First-principles data

[HSE] monoclinic rubidium gold cadmium oxide Rb2AuCdO in #11: theoretical band gap with spin-orbit coupling = 0.00 eV
[r²SCAN] tetragonal TiFeCo2Ir2Al2 in #115: theoretical band gap with spin-orbit coupling = 0.00 eV
[r²SCAN] tetragonal Mn-Ir compound Mn3Ir in #123: theoretical band gap with spin-orbit coupling = 0.00 eV [experimental value: Mn3Ir (L12 (AuCu3 type), Pm-3m): band gap = 0 eV (metallic, no gap)]
[r²SCAN] monoclinic Co-Ni-Ir compound CoNi2Ir in #8: theoretical band gap with spin-orbit coupling = 0.00 eV
[r²SCAN] rhombohedral lithium lead iridium oxide LiPb2IrO6 in #146: theoretical band gap with spin-orbit coupling = 0.00 eV
[r2SCAN+rVV10] Ba4SI4 in C2/m: theoretical band gap with spin-orbit coupling = 0.00 eV
[r²SCAN] tetragonal La-Rh-Zn-Sn compound La2Rh4ZnSn3 in #115: theoretical band gap with spin-orbit coupling = 0.00 eV
[r2SCAN+rVV10] trigonal VW2Se4S2 in #156: theoretical band gap with spin-orbit coupling = 0.00 eV
[HSE] cubic Ba-Ir-Zn compound Ba3Ir4Zn4 in #217: theoretical band gap with spin-orbit coupling = 0.00 eV
[HSE] orthorhombic In3SbS2 in #31: theoretical band gap with spin-orbit coupling = 0.00 eV
[r²SCAN] hexagonal Sc-Ir-Ga compound Sc8IrGa3 in #186: theoretical band gap with spin-orbit coupling = 0.00 eV
[r²SCAN] monoclinic hafnium zirconium iron arsenide Hf2ZrFe4As4 in #6: theoretical band gap with spin-orbit coupling = 0.00 eV
[r²SCAN] monoclinic titanium tantalum zinc carbide Ti4Ta2Zn3C3 in #15: theoretical band gap with spin-orbit coupling = 0.00 eV
[r²SCAN] rhombohedral Ho-Pt compound Ho3Pt4 in #148 (remark: 4f levels left out): theoretical band gap with spin-orbit coupling = 0.00 eV
[r²SCAN] tetragonal manganese palladium telluride MnPd6Te in #123: theoretical band gap with spin-orbit coupling = 0.00 eV
[r²SCAN] rhombohedral Ti-Cu-Au-Zn compound Ti2Cu2AuZn2 in #166: theoretical band gap with spin-orbit coupling = 0.00 eV
[r²SCAN] Ca2CuIn6Sn2 in P4/mmm: theoretical band gap with spin-orbit coupling = 0.00 eV
[r²SCAN] tetragonal Hf2GeAs in #123: theoretical band gap with spin-orbit coupling = 0.00 eV
[HSE] rhombohedral CuSn2SeS3 in #166: theoretical band gap with spin-orbit coupling = 0.00 eV
[HSE] hexagonal palladium indium antimonide Pd6InSb in #187: theoretical band gap with spin-orbit coupling = 0.00 eV
[r2SCAN+rVV10] Ba2Ag3ZnBi4 in P-4m2: theoretical band gap with spin-orbit coupling = 0.00 eV
[HSE] CdSnBi2 in Fm-3m: theoretical band gap with spin-orbit coupling = 0.00 eV
[HSE] rhombohedral cobalt platinum nitride CoPtN in #166: theoretical band gap with spin-orbit coupling = 0.00 eV
[r²SCAN] orthorhombic Ni-Pt-Al compound Ni5PtAl6 in #65: theoretical band gap with spin-orbit coupling = 0.00 eV
[r²SCAN] orthorhombic Hf-Zr-Ir compound HfZrIr in #62: theoretical band gap with spin-orbit coupling = 0.00 eV
[r²SCAN] tetragonal Hf-Zr-Pt compound Hf3ZrPt12 in #123: theoretical band gap with spin-orbit coupling = 0.00 eV
[r²SCAN] orthorhombic Hf-Fe-Al compound HfFeAl2 in #62: theoretical band gap with spin-orbit coupling = 0.00 eV
[HSE] orthorhombic Hf2As2TeS in #44: theoretical band gap with spin-orbit coupling = 0.00 eV
[r²SCAN] tetragonal Ti-Ir-In compound Ti3Ir4In in #123: theoretical band gap with spin-orbit coupling = 0.00 eV
[r²SCAN] tetragonal Zr-Mo-Ir compound Zr2MoIr in #123: theoretical band gap with spin-orbit coupling = 0.00 eV
[r²SCAN] monoclinic RbCuCrTeSeS in #11: theoretical band gap with spin-orbit coupling = 0.00 eV
[r²SCAN] tetragonal Rh-Pt-Zn compound RhPt12Zn3 in #123: theoretical band gap with spin-orbit coupling = 0.00 eV